crystal; space group; case; method; remark; result
SiWO5; C2/c; Ga substituting for Si, 1 in 4; r2SCAN meta-GGA; -; "computed widest DOS gap near the Fermi level E_F 2.909 eV; computed HOMO-LUMO gap 0.000 eV"
CsClF2; Pnnm; neutral Vac_F center, 32-site supercell; GW (G₀W₀@r2SCAN); doubtful; computed widest DOS gap near the Fermi level E_F 5.777 eV
Cd5S2Se3; Cm; Mg_Cd center (site 4 of 5), 1/15 substitution; DFT (PBEsol); -; "computed widest DOS gap near the Fermi level E_F 0.603 eV; computed HOMO-LUMO gap 0.603 eV"
MgCdZn2O4; I-4; neutral Vac_Zn center (site 1 of 2), 32-site supercell; PBE0; -; "computed widest DOS gap near the Fermi level E_F 2.430 eV; computed HOMO-LUMO gap 2.430 eV; net spin magnetization integrated over the cell 2 Bohr magnetons; largest local magnetic moment (spin contribution) 0.433 Bohr magnetons"